First-principles data

With r2SCAN meta-GGA, we obtain for trigonal SnSiGe2 (P3m1, trigonal) ((0001)-plane biaxial strain: +3%, cell clamped out of plane) an energy relative to the unstrained cell of 20.94 meV/atom and a mean in-plane stress, positive in tension of 4.344 GPa.
Calculations on hexagonal hafnium telluride HfTe2 (P63mc, hexagonal) (3 GPa) with N12 yield a calculated band gap of 0.0 eV.
Calculations on orthorhombic potassium yttrium lutetium fluoride KYLuF7 (Amm2, orthorhombic) with AM05 (remark: doubtful) yield a hole mass (harmonic mean over directions) of 6.114 m_e.
With PET-OMat-S (machine-learned potential), we obtain for tetragonal hafnium zirconium ruthenium nitride Hf2ZrRuN4 (P4mm, tetragonal) a shear modulus (Hill average) of 125.4 GPa, a Young's modulus (Hill average) of 320.9 GPa, an elastic constant C11 of 405.6 GPa, an elastic constant C12 of 190.3 GPa, an elastic constant C13 of 142.0 GPa and an elastic constant C33 of 420.9 GPa.
With r2SCAN meta-GGA, we obtain for rhombohedral Ca2SeTe (R-3m, rhombohedral) a lattice constant a of 4.348 Å, a lattice constant c of 21.39 Å, a density of 4.078 g/cm³ and a mean distance to the nearest neighbour of 3.047 Å.
Calculations on rhombohedral Pb2Cd2S3Te (R3m, rhombohedral) with DFT (PBEsol) (remark: without LO-TO splitting) yield a top optical phonon of 277 cm⁻¹.
With DFT (PBEsol), we obtain for orthorhombic CaAgZnAl2 intermetallic (Imm2, orthorhombic) (remark: without LO-TO splitting) a top optical phonon of 332 cm⁻¹.
With MS0, we obtain for trigonal Sc3As2S (P-3m1, trigonal) a calculated band gap of 0.0 eV.